Relaxed structures from a DFT study of SiH2I adsorbed on Co/Si-terminated CoSi(100) precovered with 1.9 (EtCp) per nm²

They can include metastable forms and reference structures, such as a clean host or a free molecule. Learned potentials proposed many of the starting structures, and made any amorphous part.

A slab (C21Co64H29ISi65), relaxed in rev-vdW-DF2 with the first 64 atoms held:
180
Lattice="12.4992 0 0 0 12.4992 0 0 0 25" pbc="T T F"
Co 0 2.219 6
Co 6.25 2.219 6
Co 3.125 5.344 6
Co 9.374 5.344 6
Co 0 8.469 6
Co 6.25 8.469 6
Co 3.125 11.594 6
Co 9.374 11.594 6
Si 0.983 0 6.055
Si 7.232 0 6.055
Si 4.107 3.125 6.055
Si 10.357 3.125 6.055
Si 0.983 6.25 6.055
Si 7.232 6.25 6.055
Si 4.107 9.374 6.055
Si 10.357 9.374 6.055
Si 4.687 0.58 6.874
Si 10.937 0.58 6.874
Co 2.468 1.562 6.929
Co 8.718 1.562 6.929
Si 1.562 3.704 6.874
Si 7.812 3.704 6.874
Co 5.593 4.687 6.929
Co 11.842 4.687 6.929
Si 4.687 6.829 6.874
Si 10.937 6.829 6.874
Co 2.468 7.812 6.929
Co 8.718 7.812 6.929
Si 1.562 9.954 6.874
Si 7.812 9.954 6.874
Co 5.593 10.937 6.929
Co 11.842 10.937 6.929
Co 4.687 2.468 8.21
Co 10.937 2.468 8.21
Co 1.562 5.593 8.21
Co 7.812 5.593 8.21
Co 4.687 8.718 8.21
Co 10.937 8.718 8.21
Co 1.562 11.842 8.21
Co 7.812 11.842 8.21
Si 0.58 1.562 8.264
Si 6.829 1.562 8.264
Si 3.704 4.687 8.264
Si 9.954 4.687 8.264
Si 0.58 7.812 8.264
Si 6.829 7.812 8.264
Si 3.704 10.937 8.264
Si 9.954 10.937 8.264
Co 5.344 0 9.139
Co 11.594 0 9.139
Si 3.125 0.983 9.084
Si 9.374 0.983 9.084
Co 2.219 3.125 9.139
Co 8.469 3.125 9.139
Si 0 4.107 9.084
Si 6.25 4.107 9.084
Co 5.344 6.25 9.139
Co 11.594 6.25 9.139
Si 3.125 7.232 9.084
Si 9.374 7.232 9.084
Co 2.219 9.374 9.139
Co 8.469 9.374 9.139
Si 0 10.357 9.084
Si 6.25 10.357 9.084
Co 0.021 2.222 10.416
Co 6.269 2.22 10.415
Co 3.132 5.336 10.419
Co 9.387 5.35 10.425
Co 0.002 8.464 10.437
Co 6.26 8.474 10.418
Co 3.151 11.604 10.424
Co 9.381 11.598 10.406
Si 0.995 0.004 10.483
Si 7.23 0.002 10.487
Si 4.107 3.132 10.478
Si 10.359 3.134 10.486
Si 0.977 6.231 10.5
Si 7.226 6.239 10.493
Si 4.117 9.381 10.493
Si 10.361 9.361 10.498
Si 4.722 0.563 11.312
Si 10.971 0.572 11.294
Co 2.471 1.561 11.331
Co 8.725 1.56 11.324
Si 7.817 3.667 11.342
Co 5.585 4.66 11.322
Co 11.836 4.66 11.328
Si 4.686 6.817 11.289
Si 10.944 6.829 11.31
Co 2.482 7.778 11.298
Co 8.728 7.795 11.336
Si 1.594 9.94 11.288
Si 7.813 9.932 11.304
Co 11.874 10.912 11.318
Si 1.568 3.672 11.351
Co 5.611 10.918 11.37
Co 4.737 2.484 12.567
Co 10.991 2.468 12.585
Co 7.797 5.539 12.584
Co 1.566 5.555 12.606
Co 4.737 8.729 12.589
Co 7.812 11.826 12.589
Co 1.641 11.86 12.597
Co 11.04 8.774 12.708
Si 9.933 10.977 12.671
Si 6.834 1.549 12.823
Si 6.859 7.791 12.85
Si 3.762 10.912 12.847
Si 0.589 1.527 12.861
Si 3.707 4.644 12.876
Si 9.962 4.615 12.877
Si 0.651 7.754 12.856
Si 3.25 0.912 13.419
Si 9.464 0.896 13.412
Co 5.308 6.231 13.377
Co 11.533 6.246 13.409
Si 9.385 7.049 13.421
Si 3.202 7.165 13.444
Co 2.246 9.307 13.396
Si 0.173 10.292 13.437
Co 8.559 9.293 13.464
Co 11.574 12.378 13.451
Co 2.281 2.954 13.565
Co 8.52 2.955 13.563
Si 0.009 4.072 13.587
Si 6.25 4.073 13.591
Si 6.357 10.223 13.629
Co 5.344 12.446 13.552
Si 10.306 9.116 14.814
H 8.617 9.509 15.014
C 1.323 2.75 15.424
C 7.583 2.77 15.42
H 11.865 6.401 15.494
H 5.834 6.596 15.474
C 6.081 11.868 15.455
H 1.153 1.693 15.635
C 6.45 3.748 15.559
C 0.212 3.756 15.551
C 5.996 10.371 15.559
H 7.031 12.382 15.587
H 7.445 1.717 15.651
C 2.542 3.445 15.655
C 8.785 3.487 15.66
H 1.905 11.865 15.735
C 4.798 12.398 15.727
H 3.488 2.961 15.893
H 9.739 3.013 15.889
I 11.033 11.6 15.914
H 4.613 0.934 16.018
H 5.505 3.404 15.996
H 11.764 3.433 15.998
C 2.218 4.807 16.048
C 4.624 10.117 16.014
C 8.429 4.83 16.088
C 0.86 4.984 16.05
C 7.065 4.971 16.102
H 10.558 8.374 16.087
H 6.803 9.859 16.093
C 3.921 11.286 16.12
H 4.227 9.118 16.19
H 1.782 9.426 16.234
H 2.954 5.582 16.268
C 0.099 6.231 16.336
H 0.767 7.108 16.329
H 9.149 5.605 16.35
C 6.26 6.178 16.433
H 7.829 7.684 16.534
C 2.507 11.449 16.57
H 5.372 5.873 17.016
C 1.875 10.15 17.064
C 7.024 7.275 17.165
H 6.357 8.1 17.447
H 2.473 12.218 17.365
H 0.869 10.325 17.464
C 11.81 6.164 17.65
H 11.137 5.294 17.669
H 11.204 7.07 17.797
H 2.488 9.686 17.852
H 7.482 6.878 18.084
H 0.001 6.072 18.501

A slab (C21Co64H29ISi65), relaxed in rev-vdW-DF2 with the first 64 atoms held:
180
Lattice="12.4992 0 0 0 12.4992 0 0 0 25" pbc="T T F"
Co 0 2.219 6
Co 6.25 2.219 6
Co 3.125 5.344 6
Co 9.374 5.344 6
Co 0 8.469 6
Co 6.25 8.469 6
Co 3.125 11.594 6
Co 9.374 11.594 6
Si 0.983 0 6.055
Si 7.232 0 6.055
Si 4.107 3.125 6.055
Si 10.357 3.125 6.055
Si 0.983 6.25 6.055
Si 7.232 6.25 6.055
Si 4.107 9.374 6.055
Si 10.357 9.374 6.055
Si 4.687 0.58 6.874
Si 10.937 0.58 6.874
Co 2.468 1.562 6.929
Co 8.718 1.562 6.929
Si 1.562 3.704 6.874
Si 7.812 3.704 6.874
Co 5.593 4.687 6.929
Co 11.842 4.687 6.929
Si 4.687 6.829 6.874
Si 10.937 6.829 6.874
Co 2.468 7.812 6.929
Co 8.718 7.812 6.929
Si 1.562 9.954 6.874
Si 7.812 9.954 6.874
Co 5.593 10.937 6.929
Co 11.842 10.937 6.929
Co 4.687 2.468 8.21
Co 10.937 2.468 8.21
Co 1.562 5.593 8.21
Co 7.812 5.593 8.21
Co 4.687 8.718 8.21
Co 10.937 8.718 8.21
Co 1.562 11.842 8.21
Co 7.812 11.842 8.21
Si 0.58 1.562 8.264
Si 6.829 1.562 8.264
Si 3.704 4.687 8.264
Si 9.954 4.687 8.264
Si 0.58 7.812 8.264
Si 6.829 7.812 8.264
Si 3.704 10.937 8.264
Si 9.954 10.937 8.264
Co 5.344 0 9.139
Co 11.594 0 9.139
Si 3.125 0.983 9.084
Si 9.374 0.983 9.084
Co 2.219 3.125 9.139
Co 8.469 3.125 9.139
Si 0 4.107 9.084
Si 6.25 4.107 9.084
Co 5.344 6.25 9.139
Co 11.594 6.25 9.139
Si 3.125 7.232 9.084
Si 9.374 7.232 9.084
Co 2.219 9.374 9.139
Co 8.469 9.374 9.139
Si 0 10.357 9.084
Si 6.25 10.357 9.084
Co 0.016 2.228 10.42
Co 6.27 2.22 10.418
Co 3.129 5.347 10.417
Co 9.388 5.341 10.43
Co 0.026 8.48 10.428
Co 6.274 8.478 10.427
Co 3.134 11.581 10.42
Co 9.388 11.6 10.415
Si 4.104 3.124 10.469
Si 10.367 3.134 10.48
Si 0.979 6.239 10.503
Si 7.243 6.246 10.494
Si 4.114 9.378 10.477
Si 10.369 9.379 10.483
Si 0.974 12.482 10.499
Si 7.23 12.492 10.5
Si 4.704 0.543 11.309
Si 10.952 0.568 11.313
Co 2.465 1.522 11.304
Co 8.706 1.566 11.32
Si 1.574 3.676 11.305
Si 7.837 3.708 11.3
Co 5.593 4.689 11.295
Si 4.711 6.806 11.296
Si 10.97 6.81 11.332
Co 2.478 7.777 11.33
Co 8.739 7.776 11.319
Si 1.577 9.92 11.331
Si 7.839 9.944 11.297
Co 11.86 4.672 11.369
Co 5.609 10.911 11.374
Co 11.851 10.922 11.371
Co 4.705 2.455 12.556
Co 10.96 2.479 12.569
Co 1.594 5.553 12.615
Co 4.726 8.69 12.556
Co 11.006 8.744 12.575
Co 1.575 11.808 12.612
Co 7.831 11.817 12.623
Co 7.925 5.605 12.685
Si 6.838 1.476 12.84
Si 10.013 4.63 12.833
Si 6.839 7.874 12.788
Si 3.714 10.887 12.787
Si 9.978 10.921 12.812
Si 0.582 1.533 12.871
Si 3.728 4.647 12.855
Si 0.596 7.78 12.859
Si 6.261 3.943 13.313
Si 3.181 0.9 13.414
Si 9.418 0.954 13.424
Co 2.262 3.01 13.401
Si 3.235 7.111 13.421
Si 9.513 7.218 13.447
Co 8.513 9.302 13.398
Co 8.401 3.053 13.501
Co 5.421 6.145 13.53
Co 11.599 6.189 13.544
Co 2.284 9.236 13.464
Co 5.307 12.434 13.519
Co 11.555 12.463 13.509
Si 0.096 3.963 13.59
Si 6.344 10.247 13.609
Si 0.111 10.254 13.632
Si 7.226 5.967 14.799
H 5.491 6.31 15.092
H 2.951 9.669 15.14
H 2.344 3.142 15.28
C 11.17 11.55 15.338
H 10.097 11.398 15.428
C 4.981 11.595 15.425
C 11.328 5.312 15.451
H 8.761 9.692 15.546
C 11.834 0.269 15.65
C 12.194 4.095 15.553
C 5.828 10.371 15.572
C 12.139 10.431 15.589
H 3.902 11.581 15.569
C 5.807 0.204 15.739
H 10.261 5.268 15.666
C 12.155 6.429 15.724
H 1.633 8.516 15.714
H 11.321 1.211 15.836
H 5.457 1.225 15.894
H 11.756 3.158 15.914
H 7.712 6.843 15.914
H 11.782 7.43 15.936
H 5.385 9.415 15.876
C 2.434 9.197 16.03
H 11.746 9.481 15.974
I 7.934 3.643 16.067
C 0.975 4.564 16.098
H 3.766 5.077 16.102
C 0.962 5.938 16.122
C 7.071 10.823 16.199
C 7.08 12.202 16.213
C 0.623 12.429 16.236
C 2.132 3.656 16.289
C 0.772 11.071 16.291
H 1.813 6.56 16.391
H 7.911 0.336 16.524
H 3.216 8.596 16.519
C 8.165 9.861 16.5
H 1.355 0.655 16.595
H 7.726 8.871 16.706
C 3.422 4.286 16.786
H 1.84 2.796 16.918
H 4.225 3.537 16.856
C 1.882 10.302 16.926
H 2.683 10.983 17.253
H 9.542 11.246 17.506
C 9.093 10.254 17.648
H 3.28 4.729 17.784
H 9.911 9.527 17.758
H 1.492 9.82 17.845
H 8.527 10.276 18.591

A slab (C21Co64H29ISi65), relaxed in rev-vdW-DF2 with the first 64 atoms held:
180
Lattice="12.4992 0 0 0 12.4992 0 0 0 25" pbc="T T F"
Co 0 2.219 6
Co 6.25 2.219 6
Co 3.125 5.344 6
Co 9.374 5.344 6
Co 0 8.469 6
Co 6.25 8.469 6
Co 3.125 11.594 6
Co 9.374 11.594 6
Si 0.983 0 6.055
Si 7.232 0 6.055
Si 4.107 3.125 6.055
Si 10.357 3.125 6.055
Si 0.983 6.25 6.055
Si 7.232 6.25 6.055
Si 4.107 9.374 6.055
Si 10.357 9.374 6.055
Si 4.687 0.58 6.874
Si 10.937 0.58 6.874
Co 2.468 1.562 6.929
Co 8.718 1.562 6.929
Si 1.562 3.704 6.874
Si 7.812 3.704 6.874
Co 5.593 4.687 6.929
Co 11.842 4.687 6.929
Si 4.687 6.829 6.874
Si 10.937 6.829 6.874
Co 2.468 7.812 6.929
Co 8.718 7.812 6.929
Si 1.562 9.954 6.874
Si 7.812 9.954 6.874
Co 5.593 10.937 6.929
Co 11.842 10.937 6.929
Co 4.687 2.468 8.21
Co 10.937 2.468 8.21
Co 1.562 5.593 8.21
Co 7.812 5.593 8.21
Co 4.687 8.718 8.21
Co 10.937 8.718 8.21
Co 1.562 11.842 8.21
Co 7.812 11.842 8.21
Si 0.58 1.562 8.264
Si 6.829 1.562 8.264
Si 3.704 4.687 8.264
Si 9.954 4.687 8.264
Si 0.58 7.812 8.264
Si 6.829 7.812 8.264
Si 3.704 10.937 8.264
Si 9.954 10.937 8.264
Co 5.344 0 9.139
Co 11.594 0 9.139
Si 3.125 0.983 9.084
Si 9.374 0.983 9.084
Co 2.219 3.125 9.139
Co 8.469 3.125 9.139
Si 0 4.107 9.084
Si 6.25 4.107 9.084
Co 5.344 6.25 9.139
Co 11.594 6.25 9.139
Si 3.125 7.232 9.084
Si 9.374 7.232 9.084
Co 2.219 9.374 9.139
Co 8.469 9.374 9.139
Si 0 10.357 9.084
Si 6.25 10.357 9.084
Co 0.018 2.236 10.425
Co 6.273 2.211 10.416
Co 3.136 5.336 10.414
Co 9.386 5.341 10.413
Co -0.001 8.458 10.427
Co 6.271 8.482 10.43
Co 3.145 11.607 10.424
Co 9.379 11.598 10.431
Si 0.988 0.011 10.483
Si 4.114 3.12 10.479
Si 10.357 3.137 10.493
Si 0.988 6.224 10.48
Si 7.229 6.236 10.48
Si 4.117 9.392 10.475
Si 10.356 9.375 10.498
Si 7.227 12.492 10.513
Si 4.724 0.557 11.332
Si 10.945 0.567 11.296
Co 2.481 1.568 11.328
Si 1.57 3.679 11.339
Si 7.819 3.655 11.338
Co 5.594 4.651 11.315
Si 4.696 6.815 11.279
Si 10.937 6.834 11.287
Co 2.495 7.803 11.285
Co 8.747 7.784 11.309
Si 7.83 9.934 11.313
Si 1.578 9.951 11.31
Co 11.849 10.91 11.3
Co 8.719 1.544 11.361
Co 11.828 4.69 11.362
Co 5.595 10.919 11.382
Co 4.754 2.482 12.579
Co 10.985 2.469 12.583
Co 1.572 5.547 12.597
Co 7.804 5.541 12.563
Co 4.709 8.73 12.568
Co 7.82 11.799 12.629
Co 1.619 11.876 12.593
Si 0.661 7.728 12.685
Co 11.032 8.73 12.729
Si 0.606 1.578 12.834
Si 3.723 4.637 12.84
Si 6.833 7.805 12.818
Si 3.71 10.878 12.838
Si 6.845 1.516 12.877
Si 9.96 4.633 12.862
Si 9.971 10.934 12.857
Si 3.23 0.933 13.425
Co 5.315 6.224 13.366
Si 3.213 7.139 13.417
Si 9.334 7.069 13.405
Co 8.527 9.255 13.42
Si 0.089 10.382 13.423
Co 11.595 12.46 13.409
Si 9.486 0.897 13.476
Co 11.588 6.231 13.477
Co 2.187 9.232 13.481
Co 2.274 3.012 13.572
Co 8.523 2.991 13.557
Si 0.015 4.051 13.649
Si 6.268 4.067 13.573
Si 6.345 10.209 13.583
Co 5.306 12.43 13.577
Si 11.366 7.966 14.844
H 11.779 6.302 15.044
H 5.748 6.646 15.264
H 8.605 9.549 15.343
C 7.632 2.909 15.447
C 1.725 3.751 15.443
C 4.932 11.396 15.409
C 5.881 10.238 15.522
H 3.857 11.256 15.531
C 0.219 3.667 15.588
C 6.455 3.833 15.558
H 2.258 4.691 15.594
H 7.542 1.853 15.663
C 2.259 2.458 15.69
C 8.798 3.686 15.661
H 1.798 12.095 15.661
C 5.644 0.063 15.791
H 5.495 9.256 15.821
H 9.789 3.282 15.865
I 1.317 8.821 15.928
H 5.186 1.021 16.036
H 3.295 2.284 15.986
C 12.485 2.281 16.03
H 5.515 3.454 15.978
C 8.38 5.024 16.036
C 7.009 5.106 16.043
C 1.154 1.577 16.092
H 10.573 8.105 16.105
H 11.499 1.859 16.233
H 12.226 4.461 16.164
C 7.088 10.786 16.161
H 9.815 11.579 16.179
H 9.06 5.846 16.27
C 6.176 6.318 16.263
C 6.951 12.148 16.262
C 8.329 10.001 16.361
C 1.334 0.153 16.5
H 7.725 0.312 16.643
H 6.814 7.163 16.571
H 0.346 12.185 16.651
H 4.33 5.332 16.88
C 9.524 10.786 16.886
H 8.138 9.102 16.974
H 10.396 10.134 17.035
C 4.999 6.135 17.222
H 4.402 7.057 17.29
H 3.2 0.412 17.623
C 2.193 12.49 17.761
H 9.286 11.255 17.854
H 2.311 11.425 18.013
H 5.353 5.876 18.232
H 1.729 0.499 18.618
